r²SCAN run on IrCuSn4 (I4/mcm) finished: mean interband ε2 from 800 to 2500 nm = 36